Calculated properties

DFT (r2SCAN) gives Ga2Ir2LaY (space group P-3m1, trigonal) (remark: metallic, and in good metals electrons carry most of the heat) a B/G ratio of 4.52, a speed of longitudinal sound waves of 3.78 km s⁻¹, a shear sound velocity of 1.56 km s⁻¹, an average elastic wave velocity vm of 1.77 km s⁻¹, a θ_Debye of 191 K and a minimum lattice thermal conductivity κ_min of 0.51 W/(m·K).

DFT (r2SCAN) predicts that CaLa2YS4 (space group P2/m) (remark: metallic, and in good metals electrons carry most of the heat) has a B/G ratio of 1.74, a speed of longitudinal sound waves of 5.53 km s⁻¹, a shear sound velocity of 3.15 km s⁻¹, an average elastic wave velocity vm of 3.50 km s⁻¹, a θ_Debye of 363 K and a minimum lattice thermal conductivity κ_min of 0.80 W/(m·K).

DFT (r2SCAN) gives BPt2Rh4Y2 (space group I4/mmm, tetragonal) (remark: metallic, and in good metals electrons carry most of the heat) a B/G ratio of 2.48, a speed of longitudinal sound waves of 5.00 km s⁻¹, a shear sound velocity of 2.56 km s⁻¹, an average elastic wave velocity vm of 2.87 km s⁻¹, a θ_Debye of 343 K and a minimum lattice thermal conductivity κ_min of 0.91 W/(m·K).

DFT (r2SCAN) predicts that BaLaPd2Sn4 (space group Amm2, orthorhombic) (remark: metallic, and in good metals electrons carry most of the heat) has a B/G ratio of 2.31, a speed of longitudinal sound waves of 3.78 km s⁻¹, a shear sound velocity of 1.98 km s⁻¹, an average elastic wave velocity vm of 2.21 km s⁻¹, a θ_Debye of 221 K and a minimum lattice thermal conductivity κ_min of 0.48 W/(m·K).